Computed values

Compound, Case, Theory, Remark, Result
the reaction Al(CH3CH(CH2)CH3)2Cl* → Al(CH3CH(CH2)CH3)2* + Cl* on Al/Ni-terminated NiAl(110), -, RPBE//rev-vdW-DF2, this method puts whole depositions too far uphill, reaction energy (each species adsorbed separately) 0.18 eV
Cu2O(100) with 5.6 bridging OH per nm² (a model of copper's native oxide), "reaction O-H* + MoCl5 → O-MoCl4* + HCl at a full inhibitor layer of bis(dimethylamino)dimethylsilane (bound by SiMe2(NMe2)2 + H* → SiC4H12N* + C2H7N; 1.4 per nm²), 1.43 nm² cell", optB88-vdW//r2SCAN+rVV10, not checked against measurements, reaction energy (from the separated reactants to the adsorbed products) -1.94 eV; reaction energy (from the separated reactants to the separated products) -1.45 eV
the reaction SiBrI3* → SiI3* + Br* on Si-terminated tetragonal WSi2(112), -, optB88-vdW//rev-vdW-DF2, not checked against measurements; an adsorbate has partly split, reaction energy (each species adsorbed separately) -0.38 eV
step in which adsorbed Mo(C2H5)Cl3 and adsorbed H react to give adsorbed MoCl3 and adsorbed C2H6 on Mo(110), -, optB88-vdW//rev-vdW-DF2, this method puts whole depositions too far uphill; a bond is so stretched that an adsorbate may be little more than its pieces, reaction energy (each species adsorbed separately) 0.88 eV
breakdown of CH3N(C)CH already adsorbed on rhodium (111) into CH3NC* and CH*, -, r2SCAN+rVV10//rev-vdW-DF2, not checked against measurements; the slab's lower magnetic state isn't used, reaction energy (each species adsorbed separately) -0.86 eV
a-HfO2 with an OH site density of 6.7 sites/nm², "reaction OH* + FC6H4NH2 → C6H5FN* + H2O, 1.19 nm² cell", r2SCAN+rVV10, not checked against measurements; one patch of a glass that a learned potential made, "reaction energy (from the separated reactants to the adsorbed products) -0.37 eV; reaction energy (from the separated reactants to the separated products) 0.60 eV; reaction energy (from the separated reactants to the separated products, with the surface annealed) 0.23 eV; desorption energy of the gaseous product 0.97 eV"
a-Al2O3 with an OH site density of 7.2 sites/nm², "reaction O-H* + WF6 → O-WF5* + HF, 1.11 nm² cell", optB88-vdW//r2SCAN+rVV10, not checked against measurements; one patch of a glass that a learned potential made; other bonds change too; the slab has a lower form, reaction energy (from the separated reactants to the adsorbed products) -1.03 eV; reaction energy (from the separated reactants to the separated products) -0.30 eV; desorption energy of the gaseous product 0.73 eV
otherwise H-covered GaN(0001), "reaction Ga(CH3)3(g) + NH2* → NH(Ga(CH3)2)* + CH4(g) (exchange with a surface group; the two bonds swap partners) at a surface Ga atom, H on three top atoms in four, a neighbouring Ga bears H, 1.05 nm² cell", HSE06-D3(BJ)//r2SCAN+rVV10, not checked against measurements; other bonds change too; the surface rearranged as it relaxed, "reaction energy (from the separated reactants to the separated products) -1.05 eV; reaction energy (from the separated reactants to the adsorbed products, before desorption) -1.20 eV; desorption energy of the gaseous product 0.15 eV"
bare (100) face of TiN, "reaction Ta(NMe2)5 → Ta(NMe2)4* + NMe2* (Ta(NMe2)5 = pentakis(dimethylamido)tantalum), 1.16 nm² cell", rev-vdW-DF2//r2SCAN+rVV10, not checked against measurements, "reaction energy (from the separated reactants to the adsorbed products, with the surface annealed) -1.29 eV"
SiH3N(C(CH3)(NCH3))(CH3)* → SiH2N(C(CH3)(NCH3))(CH3)* + H* on the Si-terminated CoSi2(111) surface, -, rev-vdW-DF2, not checked against measurements, reaction energy (each species adsorbed separately) -1.58 eV
the reaction cyclo[CCHCH(O)CHCHCH]* → cyclo[CCH(O)CHCCHCH]* + H* on W(110), -, RPBE//rev-vdW-DF2, not checked against measurements, reaction energy (each species adsorbed separately) 0.23 eV
SiCH₃(ads) → CH₃(ads) + Si(ads) on the Ni(111) surface, -, rev-vdW-DF2, not checked against measurements, reaction energy (each species adsorbed separately) 0.62 eV
a-SiO2 with an OH site density of 4.1 sites/nm², "reaction Ru(acac)2(CO)2 → Ru(acac)2(CO)* + CO (Ru(acac)2(CO)2 = bis(acetylacetonato)dicarbonylruthenium) at a full inhibitor layer of bis(dimethylamino)dimethylsilane (bound by SiMe2(NMe2)2 + H* → SiC4H12N* + C2H7N; 2.1 per nm²), less one molecule per cell,, 1.45 nm² cell", optB88-vdW//r2SCAN+rVV10, not checked against measurements; one patch of a glass that a learned potential made; the reference layer relaxed to a lower form; the slab has a lower form, reaction energy (from the separated reactants to the adsorbed products) 0.21 eV; reaction energy (from the separated reactants to the separated products) 0.52 eV
uncovered amorphous InGaZnO4 surface, "etch step (*F)2(*O)2(*OH)Zn → the surface without it + ZnF2(g) (ZnF2 leaving; once the site has reacted with 2 HF), 1.16 nm² cell", ωB97M-V//r2SCAN+rVV10, not checked against measurements; one patch of a glass that a learned potential made; other bonds change too, reaction energy (to the separated products) 2.99 eV
conversion of (acac)Al(CH3CH(CH2)CH3)2* to (acac)Al(CH3CH(CH2)CH3)* plus CH3CH(CH2)CH3* on RhAl(110) terminated by both Al and Rh atoms, acac: acetylacetonate, RPBE//rev-vdW-DF2, this method puts whole depositions too far uphill, reaction energy (each species adsorbed separately) -0.57 eV
reaction Ru(C6H6)(tmm)* + O* → Ru(cyclo[CCHCHCHCHCH])(tmm)* + OH* on Ru(0001), tmm: trimethylenemethane, rev-vdW-DF2, this method puts whole depositions too far uphill, reaction energy (each species adsorbed separately) -2.45 eV